Computed values

dried amorphous SiO2, with strained, exposed Si and 1.4 free OH per nm², surface O atom (bonded to Si, and to Si of the adsorbate; 0.1 Å below the adsorbate-free surface's top heavy atom) beside the adsorbed product of the step O-H* + SiMe3(NMe2) → O-SiMe3* + HNMe2, coverage 0.69 per nm²; r²SCAN on r²SCAN+rVV10 geometries (remark: one small patch, and a learned potential made the glass; the surface is metastable, as it has a lower form; the product may have lower forms); Bader charge of O (ground state) -1.64 e; Bader charge of O (with the core hole, counting its charge) -0.91 e
isolated neutral S–Mo diatomic system, lowest state found, classical two-body scattering using the repulsive portion of V(R), COM collision energy; scalar-relativistic Hartree-Fock (remark: not checked against measurements); momentum-transfer cross section (at 100 eV) 3.95 Å²; momentum-transfer cross section (at 300 eV) 2.39 Å²; momentum-transfer cross section (at 1000 eV) 1.19 Å²; momentum-transfer cross section (at 3000 eV) 0.569 Å²
NbRh3 (Pm-3m), r2SCAN structure; HSE06 + Boltzmann transport with a constant mean free path (remark: the same calculation in r2SCAN missed its lab check); apparent carrier density from the size of the mean Hall coefficient at 295 K 5.65 ×10²² cm⁻³; Hall mobility at 295 K per nm of mean free path 1.03 cm²/(V s)
gaseous SnMe(NH2)2, name: diamido(methyl)tin; ωB97M-V//ωB97X-D3(BJ); Sn 5p share of the orbital emptied by vertical ionization 35 %; N 2p share of the orbital emptied by vertical ionization 28 %; Sn 5s share of the orbital emptied by vertical ionization 20 %; C 2p share of the orbital emptied by vertical ionization 9 %; share of the orbital emptied by vertical ionization that lies outside the free atoms' occupied shells 4 %; root-mean-square radius of the orbital emptied by vertical ionization 2.0 Å
electron-induced heterolytic dissociation Mo(CO)3(NH3) → Mo(CO)2(NH3)⁻ + CO⁺ in the gas phase; PBE0-D3(BJ)//ωB97X-D3(BJ) (remark: not checked against measurements); thermochemical threshold energy at 0 K 15.98 eV
HfSiO$_4$ with an amorphous structure, reaction Hf-O + NH3 → Hf-NH2 + H-O of one molecule with one Hf-O bond, averaged over 3 representative bonds; rev-vdW-DF2 on r²SCAN+rVV10 geometries (remark: the same calculation in r2SCAN+rVV10 missed its lab check on reaction energies; a learned potential made the glass; the search is unsure in glasses with a metal; at some sites the attacked bond doesn't fully break); reaction energy (from the free gas and the empty glass, negative if favourable) 0.95 eV
reaction CN* → C* + N* on Si-terminated tetragonal WSi2(112); harmonic transition-state theory on rev-vdW-DF2 (remark: this method missed its lab check on barriers; a much lower path may exist); log10 of the forward rate constant in s⁻¹ (200 °C) -10.2; log10 of the forward rate constant in s⁻¹ (300 °C) -6.5; log10 of the forward rate constant in s⁻¹ (400 °C) -3.9
initially clean wurtzite ZnO(10-10) surface after adsorption of 6.0 HBr molecules per nm², removal of one surface atom as H2O(g), cell area 1.34 nm²; r²SCAN+rVV10 (remark: not checked against measurements; a rebuilt layer, which a real surface needn't reach; an upper bound); removal energy (at the easiest site found, with any ligands taken from the surface) 1.28 eV
gas-phase dissociation HfCpH3⁻ → HfH3 + Cp⁻; ωB97M-V//ωB97X-D3(BJ) (remark: not checked against measurements); dissociation energy at 0 K 3.55 eV
bixbyite diindium trioxide, erbium substituting for indium, In(C2) site, q = 0; DFT-PBEsol; distance from Er to O (the 2 nearest O) 2.18 Å; stretching force constant between Er and O (the 2 nearest O) 5.7 eV/Å²; distance from Er to O (the 3rd to 4th nearest O) 2.22 Å; stretching force constant between Er and O (the 3rd to 4th nearest O) 5.0 eV/Å²; distance from Er to O (the 5th to 6th nearest O) 2.28 Å; stretching force constant between Er and O (the 5th to 6th nearest O) 3.4 eV/Å²
Si3H8 adsorbed on Si-terminated IrSi(011) (axes b < a < c); rev-vdW-DF2 (remark: some starts fell apart, so it may be short-lived); zero-point energy change on adsorption -0.03 eV; net Bader charge on the adsorbate 0.02 e; work function change on adsorption (one adsorbate per 1.57 nm²) -0.45 eV; highest harmonic wavenumber of the adsorbate 2164 cm-1
the gas-phase reaction CH3N(CH3)CCH → CH3NCCH + CH3; r²SCAN+rVV10//PBE0-D3(BJ); reaction enthalpy at 298 K 234.1 kJ/mol
rhombohedral ZnInGaO$_4$ (IGZO) (R3m), silver substituting for zinc; DD-RSH-CAM (remark: this method missed its lab check on levels); zero phonon line (electron capture at charge +1) 2.76 eV; relaxation energy (electron capture at charge +1) 0.90 eV; mean phonon energy (electron capture at charge +1) 52 meV; lower bound on the Huang Rhys factor (electron capture at charge +1) 17.2; classical barrier to nonradiative capture (electron capture at charge +1) 0.97 eV; emission peak if radiative (electron capture at charge +1) 1.86 eV
4H-SiC (P63mc), B on C's site next to O on C's site, in its lowest form at each charge; DD-r²SCAN (remark: not checked against measurements); relaxation volume (charge 0) 6.4 Å³; slope of the formation energy with tensile biaxial strain in the (001) plane (charge 0) -236 meV/%; slope of the formation energy with tensile strain under uniaxial stress along [100] (charge 0, minimum over orientations) -138 meV/%; slope of the formation energy with tensile strain under uniaxial stress along [100] (charge 0, maximum over orientations) -7 meV/%
gas-phase ligand exchange SiHCl3 + Al(N(CH3)2)3 → SiHCl2N(CH3)2 + Al(N(CH3)2)2Cl; ωB97M-V//ωB97X-D3(BJ) (remark: not checked against measurements); reaction enthalpy at 298 K -66.7 kJ/mol; Gibbs energy of reaction at 100 °C and 1 bar -78.0 kJ/mol; Gibbs energy of reaction at 200 °C and 1 bar -80.7 kJ/mol; Gibbs energy of reaction at 300 °C and 1 bar -83.3 kJ/mol; Gibbs energy of reaction at 400 °C and 1 bar -85.8 kJ/mol
organosilicate glass (SiCOH) with CH3/Si = 2/3 (Si$_{27}$C$_{18}$O$_{45}$H$_{54}$ model), reaction Si-O + HCl → Si-Cl + H-O of one molecule with one Si-O bond, representative scissile bond of 1.62 Å, attacked Si center 4-fold coordinated by O, departing O 2-fold by Si with a bond angle of 139°; transition-state theory on r²SCAN+rVV10 (remark: not checked against measurements; the glass is a bond-switching model; rough, as the saddle's unstable mode wasn't resolved; no tunnelling or back reaction); log10 of the prefactor in s⁻¹ (including the zero-point term, 25 °C) 11.2; log10 of the rate constant in s⁻¹ (once the molecule is beside the bond, 400 °C) -0.8; log10 of the rate per bond in s⁻¹ (in equilibrium with the gas at 1 bar, 400 °C) -4.9; log10 of the prefactor in s⁻¹ (including the zero-point term, 400 °C) 11.5; log10 of the rate constant in s⁻¹ (once the molecule is beside the bond, 900 °C) 4.5; log10 of the rate per bond in s⁻¹ (in equilibrium with the gas at 1 bar, 900 °C) -0.5